At the transition-state theory on r2SCAN+rVV10 level, the reaction S-H* + InMe3 → S-InMe2* + CH4 (first ligand exchange) on Ge(100)-(2×1), SH + H on every dimer, non-alternating (all SH on the same side of the dimer row) (1.28 nm² cell) (remark: this method missed its lab check on barriers) shows a log10 of the rate coefficient in s⁻¹ for crossing the barrier out of the adsorbed state at 300 °C of 7.8 and a log10 of the rate coefficient in s⁻¹ for crossing the barrier out of the adsorbed state at 400 °C of 8.6.
According to transition-state theory on rev-vdW-DF2//r2SCAN+rVV10, the etch step (*Si)SnF3 → *SiF + SnF2(g) (SnF2 leaving; once the site has reacted with 2 F2; Sn in place of the reacting Si atom) on Si(100)-(2×1), with one F on each dimer atom (1.18 nm² cell) (remark: r2SCAN+rVV10 missed its lab check on barriers) has a log10 of the first-order rate constant (s⁻¹) for crossing the reaction barrier at 25 °C of 7.7, a log10 of the first-order rate constant (s⁻¹) for crossing the reaction barrier at 250 °C of 9.9 and a log10 of the first-order rate constant (s⁻¹) for crossing the reaction barrier at 600 °C of 11.1.
According to transition-state theory on rev-vdW-DF2//r2SCAN+rVV10, the etch step (*N)2SiF2 + HF(g) + H2O(g) → (*N)SiF3 + *NH + H2O(g) (HF breaking the Si-N back bond, with H2O as the proton's relay; once the site has reacted with 1 HF) on a-Si<sub>3</sub>N<sub>4</sub> with 4.3 NH<sub>2</sub>/nm² and 4.3 NH/nm² (at the Si that starts bonded to F at 1.59, F at 1.60, N at 1.71 and N at 1.73 Å, whose 1.71 Å bond breaks, 1.16 nm² cell) (remark: r2SCAN+rVV10 missed its lab check on barriers; a proton is already shared or passed in the adsorbed state; its edge-sharing tetrahedra may be unusually reactive; one patch of a glass that a learned potential made; one site of one small amorphous model; the surface is metastable, as it has a lower form) has a common logarithm of the rate coefficient in s⁻¹ for crossing the barrier from the adsorbed state at 25 °C of -9.1, a common logarithm of the rate coefficient in s⁻¹ for crossing the barrier from the adsorbed state at 250 °C of 0.2 and a common logarithm of the rate coefficient in s⁻¹ for crossing the barrier from the adsorbed state at 600 °C of 5.1.
According to transition-state theory on HSE06-D3(BJ)//r2SCAN+rVV10 with a CCSD(T) cluster correction, the reaction O-InEt2* + NH3 → O-InEt(NH2)* + C2H6 (co-reactant's ligand exchange; following O-H* + InEt3 → O-InEt2* + C2H6; the grafted In is bonded to one O and one OH of the surface) on α-cristobalite SiO<sub>2</sub>(101) at a hydroxyl coverage of 4.9 nm⁻² (one OH per silanol Si) (1.63 nm² cell) (remark: r2SCAN+rVV10 missed its lab check on barriers; a lower path may exist) has a common logarithm of the rate coefficient in s⁻¹ for reaction from the adsorbed state at T = 300 °C of 2.1 and a common logarithm of the rate coefficient in s⁻¹ for reaction from the adsorbed state at T = 400 °C of 3.7.
According to transition-state theory on HSE06-D3(BJ)//r2SCAN+rVV10, the ligand transfer O* + BF3 → O-BF2* + F*, which hands F to a top Zn atom (originally bonded to 3 O) on adsorbate-free wurtzite ZnO(10-10) (1.34 nm² cell) (remark: not checked against measurements; a higher saddle may lie on the way; the saddle covers only a later part of the step) has a log10 of the unimolecular rate constant in s⁻¹ at 150 °C, adsorbed state to transition state of 6.4, a log10 of the unimolecular rate constant in s⁻¹ at 250 °C, adsorbed state to transition state of 7.7 and a log10 of the unimolecular rate constant in s⁻¹ at 350 °C, adsorbed state to transition state of 8.6.
At the transition-state theory on rev-vdW-DF2//r2SCAN+rVV10 level, the reaction Ga(C2H5)3(g) → Ga(C2H5)2* + C2H5* (dissociative adsorption; Ga(C2H5)2 goes to the As atom and C2H5 to the Ga atom) at two bonded surface atoms (bare Ga and bare As) on clean GaAs(111)A-(2×2) surface (1.66 nm² cell) (remark: r2SCAN+rVV10 missed its lab check on barriers) shows a log10 of the rate coefficient in s⁻¹ for crossing the barrier out of the adsorbed state at 400 °C of 10.7, a log10 of the rate coefficient in s⁻¹ for crossing the barrier out of the adsorbed state at 550 °C of 10.9 and a log10 of the rate coefficient in s⁻¹ for crossing the barrier out of the adsorbed state at 700 °C of 11.1.
At the transition-state theory on HSE06-D3(BJ)//r2SCAN+rVV10 with a ωB97M-V cluster correction level, the reaction GeH3SiH3(g) + H* → SiH3* + GeH4(g) (exchange with a surface group; the molecule's Si atom gives one of its own H atoms to the leaving group, and takes the surface's) at a surface Ge atom next to Si on Si(001)-(2×1):H (2.36 nm² cell) (remark: not checked against measurements) shows a common logarithm of the rate coefficient in s⁻¹ for reaction from the adsorbed state at T = 800 °C of 3.5 and a common logarithm of the rate coefficient in s⁻¹ for reaction from the adsorbed state at T = 1000 °C of 5.0.
According to transition-state theory on rev-vdW-DF2//r2SCAN+rVV10, the reaction O-H* + TiCp(NMe2)3 → O-Ti(NMe2)3* + CpH (first ligand exchange) on hydroxylated anatase TiO2(001), with 4.7 terminal OH per nm² (1.28 nm² cell) (remark: r2SCAN+rVV10 missed its lab check on barriers; a barrierless path may exist; a lower path may exist; charge probably enters the slab's conduction band, so it's sensitive to the k-mesh and method) has a log10 of the rate coefficient in s⁻¹ for crossing the barrier out of the adsorbed state at 100 °C of 1.7, a log10 of the rate coefficient in s⁻¹ for crossing the barrier out of the adsorbed state at 200 °C of 4.1, a log10 of the rate coefficient in s⁻¹ for crossing the barrier out of the adsorbed state at 300 °C of 5.7 and a log10 of the rate coefficient in s⁻¹ for crossing the barrier out of the adsorbed state at 400 °C of 6.9.
According to transition-state theory on RPBE//r2SCAN+rVV10, the reaction C2H5* + H* → C2H6(g) (recombinative desorption) at two top atoms that face each other across a trough (In-C2H5 and P-H) on otherwise bare InP(110) (1.47 nm² cell) (remark: r2SCAN+rVV10 missed its lab check on barriers) has a log k (base 10, s⁻¹), 400 °C of 4.8, a log k (base 10, s⁻¹), 550 °C of 6.3 and a log k (base 10, s⁻¹), 700 °C of 7.3.
According to transition-state theory on HSE06-D3(BJ)//r2SCAN+rVV10, the ligand transfer F* + BCl3 → Cl* + BFCl2, which hands Cl to a top La atom (originally bonded to 9 F; already with 1 Cl in place of as many F) on LaF<sub>3</sub>(0001) surface (1.33 nm² cell) (remark: r2SCAN+rVV10 missed its lab check on barriers; a lower path may exist; other bonds change too) has a log10 of the unimolecular rate constant in s⁻¹ at 150 °C, adsorbed state to transition state of 6.0, a log10 of the unimolecular rate constant in s⁻¹ at 250 °C, adsorbed state to transition state of 7.3 and a log10 of the unimolecular rate constant in s⁻¹ at 350 °C, adsorbed state to transition state of 8.2.
At the transition-state theory on HSE06-D3(BJ)//r2SCAN+rVV10 level, the reaction O-H* + O-La(OH)2* → (O)2La(OH)* + H2O (condensation; following O-H* + LaCp3 → O-La(C5H5)2* + CpH and then O-La(C5H5)2* + H2O → O-La(C5H5)(OH)* + CpH and then O-La(C5H5)(OH)* + H2O → O-La(OH)2* + CpH; the grafted La is bonded to one O and two OH of the surface) on hydroxylated α-Al<sub>2</sub>O<sub>3</sub>(0001) slab carrying 15.3 bridging OH groups per square nanometre (1.37 nm² cell) (remark: not checked against measurements; the products lie above the transition state) shows a log10 of the first-order rate constant for barrier crossing in 1/s at 100 °C of 5.0, a log10 of the first-order rate constant for barrier crossing in 1/s at 200 °C of 6.6, a log10 of the first-order rate constant for barrier crossing in 1/s at 300 °C of 7.6 and a log10 of the first-order rate constant for barrier crossing in 1/s at 400 °C of 8.3.
At the transition-state theory on RPBE//r2SCAN+rVV10 level, the reaction Ga(C2H5)2* → GaC2H5* + H* + C2H4(g) (β-hydride elimination; the group's β H atom goes to a surface Ga atom that is three or more bonds from its site) at two bonded surface atoms (Ga-H and Sb-Ga(C2H5)2) on otherwise bare GaSb(110) (1.58 nm² cell) (remark: not checked against measurements) shows a log k (base 10, s⁻¹), 400 °C of 3.0, a log k (base 10, s⁻¹), 550 °C of 4.8 and a log k (base 10, s⁻¹), 700 °C of 6.1.
At the transition-state theory on HSE06-D3(BJ)//r2SCAN+rVV10 level, the etch step *SnF2 + HCl(g) → *SnF2-Cl + H (on 1 O) (HCl splitting its H-Cl bond) on fluorinated tetragonal (rutile) SnO<sub>2</sub>(110) with surface densities of 4.7 nm⁻² terminal F and 4.7 nm⁻² bridging F (at a site with one Sn that starts bonded to O at 2.02, O at 2.02, O at 2.03, O at 2.03, F at 2.08 and F at 2.08 Å, 1.29 nm² cell) (remark: not checked against measurements; may be too low, as electrons may enter the slab's coarsely sampled conduction band; sensitive to the slab's thickness) shows a common logarithm of the rate coefficient in s⁻¹ for crossing the barrier from the adsorbed state at 25 °C of -12.4, a common logarithm of the rate coefficient in s⁻¹ for crossing the barrier from the adsorbed state at 250 °C of -2.6 and a common logarithm of the rate coefficient in s⁻¹ for crossing the barrier from the adsorbed state at 600 °C of 2.5.
According to transition-state theory on ωB97M-V//r2SCAN+rVV10, the reaction O-H* + O-AlMe2* → (O)2AlMe* + CH4 (later ligand exchange; following O-H* + AlMe3 → O-AlMe2* + CH4; the grafted Al is bonded to one O and one OH of the surface) on amorphous Ta2O5 with 4.7 OH per nm² (1.27 nm² cell) (remark: r2SCAN+rVV10 missed its lab check on barriers; one patch of a glass that a learned potential made) has a log k (base 10, s⁻¹), 100 °C of -2.4, a log k (base 10, s⁻¹), 200 °C of 0.7, a log k (base 10, s⁻¹), 300 °C of 2.7 and a log k (base 10, s⁻¹), 400 °C of 4.1.
According to transition-state theory on RPBE//r2SCAN+rVV10, the reaction Cl* + H* → HCl(g) (recombinative desorption) at two bonded surface atoms (In-Cl and As-H) on otherwise bare InAs(110) (1.57 nm² cell) (remark: r2SCAN+rVV10 missed its lab check on barriers) has a log k (base 10, s⁻¹), 400 °C of 4.8, a log k (base 10, s⁻¹), 550 °C of 6.3 and a log k (base 10, s⁻¹), 700 °C of 7.3.
According to transition-state theory on ωB97M-V//r2SCAN+rVV10, the reaction O-H* + InMe2(OiPr) → O-InMe(OiPr)* + CH4 (first ligand exchange) on OH-covered bixbyite In<sub>2</sub>O<sub>3</sub>(111), bridging OH site density 3.4 per nm² (1.78 nm² cell) (remark: r2SCAN+rVV10 missed its lab check on barriers) has a log10 of the rate coefficient in s⁻¹ for crossing the barrier out of the adsorbed state at 100 °C of -9.2, a log10 of the rate coefficient in s⁻¹ for crossing the barrier out of the adsorbed state at 200 °C of -4.4, a log10 of the rate coefficient in s⁻¹ for crossing the barrier out of the adsorbed state at 300 °C of -1.3 and a log10 of the rate coefficient in s⁻¹ for crossing the barrier out of the adsorbed state at 400 °C of 0.9.
At the transition-state theory on r2SCAN+rVV10 level, the etch step *TaOCl2 + *Cl → TaOCl3(g) (the Ta is an adatom, and takes Cl from the terrace) on Ta(110) with a terrace Cl coverage of 4.9 nm⁻² (1.23 nm² cell) (remark: not checked against measurements; a higher saddle may lie on the way; the products lie above the transition state) shows a base-10 logarithm of the rate constant over the barrier, in s⁻¹, at 25 °C of 1.7, a base-10 logarithm of the rate constant over the barrier, in s⁻¹, at 250 °C of 6.6 and a base-10 logarithm of the rate constant over the barrier, in s⁻¹, at 600 °C of 9.1.